{"formula": "wurtzite-type Al0.75Sc0.25N containing O at 6.25% of anion sites and charge-balancing cation vacancies at 2.08% of cation sites", "case": "uniform switching path through layered-hexagonal, (0001) film, ε_biax = 0%, one quasirandom Al35Sc12N45O3 cell", "xc": "r²SCAN+rVV10", "remark": "not checked against measurements", "energy barrier for polarization reversal [meV per formula unit]": 283.0, "energy offset of the reversed-polarization state from the starting state, without dopant migration [meV per formula unit]": 10.7}
{"formula": "polar orthorhombic (Pca21) ZrO2 with Ce on 12.5% of the cation sites", "case": "(111) film at +2% biaxial strain, one quasi-random Zr28Ce4O64 cell, uniform polarization reversal with the polar and spacer layers swapping roles", "xc": "LDA", "remark": "not checked against measurements", "energy barrier for polarization reversal [meV per formula unit]": 13.1, "energy offset of the reversed-polarization state from the starting state, without dopant migration [meV per formula unit]": 5.4, "ferroelectric polarization P_s along c, half of the total reversal 2P_s [μC cm⁻²]": 44.4}
{"formula": "Pca2₁ HfO2 with 6.25% Sc on cation sites, compensated by vacancies on 1.56% of O sites", "case": "(111) thin film, in-plane biaxial strain -2%, one Hf30Sc2O63 quasirandom supercell, homogeneous ferroelectric switching along the polar/spacer layer-exchange path", "xc": "HSE06 on r²SCAN+rVV10 geometries", "remark": "not checked against measurements", "energy barrier for polarization reversal [meV per formula unit]": 56.4}
{"formula": "wurtzite Al0.75Sc0.25N with Ca on 4.17% of the cation sites and O on 4.17% of the anion sites", "case": "stress-free, one quasi-random Al34Sc12Ca2N46O2 cell, uniform polarization reversal through the layered hexagonal structure", "xc": "r²SCAN+rVV10", "remark": "not checked against measurements", "energy barrier for polarization reversal [meV per formula unit]": 126.1, "energy offset of the reversed-polarization state from the starting state, without dopant migration [meV per formula unit]": 12.7, "ferroelectric polarization P_s along c, half of the total reversal 2P_s [μC cm⁻²]": 111.0}
{"formula": "wurtzite GaN with Mg on 16.7% of the cation sites and Si on 16.7% of the cation sites", "case": "(0001) film at -2% biaxial strain, one quasi-random Ga32Mg8Si8N48 cell, uniform polarization reversal through the layered hexagonal structure", "xc": "r²SCAN+rVV10", "remark": "not checked against measurements", "energy barrier for polarization reversal [meV per formula unit]": 620.6, "energy offset of the reversed-polarization state from the starting state, without dopant migration [meV per formula unit]": 2.8, "ferroelectric polarization P_s along c, half of the total reversal 2P_s [μC cm⁻²]": 143.2}
{"formula": "Pca2₁ Hf0.5Zr0.5O2 with 3.12% Be on cation sites, compensated by vacancies on 1.56% of O sites", "case": "(111) epitaxial film, -2% biaxial strain, alloy modeled by one Zr16Hf15BeO63 SQS, polarization reversal of 32 formula units along the lowest path found without constraints", "xc": "PBEsol", "remark": "not checked against measurements", "energy barrier for polarization reversal [meV per formula unit]": 20.4}
{"formula": "Pca2₁ ZrO2 with 12.5% Sc on cation sites, compensated by vacancies on 3.12% of O sites", "case": "(001) epitaxial film, +2% biaxial strain, alloy modeled by one Zr28Sc4O62 SQS, polarization reversal of 32 formula units along the lowest path found without constraints", "xc": "PBEsol", "remark": "not checked against measurements; the polar phase is strongly distorted; its saddle is one of uniform reversal", "energy barrier for polarization reversal [meV per formula unit]": 13.3}
{"formula": "(Li, Ga)-codoped w-ZnO with Li on 16.7% and Ga on 16.7% of cation sites", "case": "zero external stress, single Zn32Li8Ga8O48 SQS cell, lowest-lying free (unconstrained) switching path found, 48-f.u. cell", "xc": "HSE06 on r²SCAN+rVV10 geometries", "remark": "not checked against measurements", "energy barrier for polarization reversal [meV per formula unit]": 42.8}
{"formula": "ZrO2 (polar orthorhombic, No. 29) doped with Mg and Mo on 3.12% and 3.12% of the cation sites respectively", "case": "zero stress, single Zr30MgMoO64 SQS, homogeneous polarization switching via the tetragonal phase", "xc": "LDA", "remark": "not checked against measurements", "energy barrier for polarization reversal [meV per formula unit]": 29.4, "energy offset of the reversed-polarization state from the starting state, without dopant migration [meV per formula unit]": -0.8, "ferroelectric polarization P_s along c, half of the total reversal 2P_s [μC cm⁻²]": 56.0}
{"formula": "Hf0.5Zr0.5O2 (Pca2₁) doped with Ti at 12.5% of the cation sublattice", "case": "(111) epitaxial film, -2% biaxial strain, alloy modeled by one Hf14Zr14Ti4O64 SQS, polarization reversal of 32 formula units along the lowest path found without constraints", "xc": "r2SCAN", "remark": "not checked against measurements", "energy barrier for polarization reversal [meV per formula unit]": 22.0}
{"formula": "wurtzite ZnO doped with Li on 4.17% of cation sites and charge-compensated by vacancies on 2.08% of the O sites", "case": "zero external stress, single Zn46Li2O47 SQS cell, lowest-lying free (unconstrained) switching path found, 48-f.u. cell", "xc": "LDA", "remark": "not checked against measurements", "energy barrier for polarization reversal [meV per formula unit]": 57.5}
{"formula": "(Ga, Y)-codoped w-AlN with Ga on 8.33% and Y on 8.33% of cation sites", "case": "zero external stress, single Al40Ga4Y4N48 SQS cell, lowest-lying free (unconstrained) switching path found, 48-f.u. cell", "xc": "PBEsol", "remark": "not checked against measurements", "energy barrier for polarization reversal [meV per formula unit]": 76.8}
{"formula": "C-substituted o-ZrO2 (Pca2₁, polar) with C on 1.56% of anion sites and compensating vacancies on 1.56% of O sites", "case": "Zr32CO62 cell relaxed to zero stress, spatially uniform P reversal passing through the tetragonal configuration", "xc": "r²SCAN+rVV10", "remark": "not checked against measurements", "energy barrier for polarization reversal [meV per formula unit]": 17.1, "energy offset of the reversed-polarization state from the starting state, without dopant migration [meV per formula unit]": -0.1, "ferroelectric polarization P_s along c, half of the total reversal 2P_s [μC cm⁻²]": 46.1}
{"formula": "HfO2 (polar orthorhombic, No. 29) doped with Mg and Ta on 3.12% and 6.25% of the cation sites respectively", "case": "zero external stress, single Hf29Ta2MgO64 SQS cell, lowest-lying free (unconstrained) switching path found, 32-f.u. cell", "xc": "r²SCAN+rVV10", "remark": "not checked against measurements", "energy barrier for polarization reversal [meV per formula unit]": 56.0}
{"formula": "Hf0.25Zr0.75O2 (Pca2₁) doped with Si at 3.12% of the cation sublattice", "case": "fully relaxed, one Zr24Hf7SiO64 SQS, uniform shift-across (SA) switching path through Pbcm, O passing through the cation planes", "xc": "LDA", "remark": "not checked against measurements", "energy barrier for polarization reversal [meV per formula unit]": 145.8, "energy offset of the reversed-polarization state from the starting state, without dopant migration [meV per formula unit]": -0.1, "ferroelectric polarization P_s along c, half of the total reversal 2P_s [μC cm⁻²]": 71.7}
{"formula": "Pca2₁ Hf0.75Zr0.25O2 with 12.5% Y on cation sites, compensated by vacancies on 3.12% of O sites", "case": "zero stress, single Hf21Zr7Y4O62 SQS, homogeneous polarization switching via the tetragonal phase", "xc": "HSE06 on r²SCAN+rVV10 geometries", "remark": "not checked against measurements", "energy barrier for polarization reversal [meV per formula unit]": 33.4}